Calculated properties

PBEsol+DMFT gives hexagonal intermetallic NbAu2 (P6/mmm, no. 191) (under an applied pressure of 12 GPa) a largest lasting moment of a d shell in the paramagnet of 0.070 μB, a largest instantaneous moment of a d shell of 1.759 μB and a mass enhancement of the quasiparticles of 1.102.